r2SCAN run on RhBO3 in R-3c, ruthenium on the rhodium site, 1 out of 8 finished: net spin moment of the cell = 0.999 μB, largest spin moment on one atom = 0.819 μB
LDA run on SnS2 in R-3m, rhodium on the tin site (site 2 of 2), 1 out of 12 (remark: doubtful: it relaxed to a cell whose proportions differ from the given one's by over 8%) finished: net spin moment of the cell = 0.000 μB, largest spin moment on one atom = 0.000 μB
r2SCAN+rVV10 run on Al4PAs3 in I-42m, neutral Al-on-As antisite (site 2 of 2), 64-atom cell finished: net spin moment of the cell = 2 μB, largest spin moment on one atom = 0.357 μB
PBEsol run on C40 CrSi2 in P6222, Zn substituting for Si, 1 in 18 (remark: doubtful: the moment doesn't fit the electron count, so bands are partly filled on this k-mesh) finished: net spin moment of the cell = 0.536 μB, largest spin moment on one atom = 0.073 μB